Rh in Al at 550 K by DFT-r2SCAN → segregation free energy at grain boundaries (ΔF<sub>seg</sub>) -0.474 eV, segregation energy at the most favorable site -0.704 eV, solute misfit volume -6.88 Å³
Al-doped Cu at 500 K by DFT-r2SCAN → segregation free energy at grain boundaries (ΔF<sub>seg</sub>) -0.134 eV, segregation energy at the most favorable site -0.232 eV, solute misfit volume 2.64 Å³
Mg in Al at 650 K by DFT-r2SCAN → segregation free energy at grain boundaries (ΔF<sub>seg</sub>) -0.316 eV, segregation energy at the most favorable site -0.421 eV, solute misfit volume 5.55 Å³
Hg in Cu at 700 K by DFT-r2SCAN → segregation free energy at grain boundaries (ΔF<sub>seg</sub>) -0.511 eV, segregation energy at the most favorable site -0.887 eV, solute misfit volume 9.76 Å³
C-doped Cu at 600 K by DFT-r2SCAN → segregation free energy at grain boundaries (ΔF<sub>seg</sub>) -0.752 eV, segregation energy at the most favorable site -0.960 eV, solute misfit volume 9.58 Å³
As-doped Al at 400 K by DFT-r2SCAN → segregation free energy at grain boundaries (ΔF<sub>seg</sub>) -0.514 eV, segregation energy at the most favorable site -0.600 eV, solute misfit volume 3.06 Å³
H-doped Cu at 900 K by DFT-r2SCAN → segregation free energy at grain boundaries (ΔF<sub>seg</sub>) -0.199 eV, segregation energy at the most favorable site -0.298 eV, solute misfit volume 2.89 Å³
Ga in Cu at 550 K by DFT-r2SCAN → segregation free energy at grain boundaries (ΔF<sub>seg</sub>) -0.226 eV, segregation energy at the most favorable site -0.296 eV, solute misfit volume 2.93 Å³
C-doped Al at 550 K by DFT-r2SCAN → segregation free energy at grain boundaries (ΔF<sub>seg</sub>) -0.491 eV, segregation energy at the most favorable site -0.771 eV, solute misfit volume 6.55 Å³
Cd-doped Ni at 600 K by DFT-r2SCAN → segregation free energy at grain boundaries (ΔF<sub>seg</sub>) -0.760 eV, segregation energy at the most favorable site -1.06 eV, solute misfit volume 8.14 Å³
Pd-doped Cu at 700 K by DFT-r2SCAN → segregation free energy at grain boundaries (ΔF<sub>seg</sub>) -0.185 eV, segregation energy at the most favorable site -0.374 eV, solute misfit volume 4.03 Å³
Cd-doped Cu at 800 K by DFT-r2SCAN → segregation free energy at grain boundaries (ΔF<sub>seg</sub>) -0.477 eV, segregation energy at the most favorable site -0.812 eV, solute misfit volume 8.48 Å³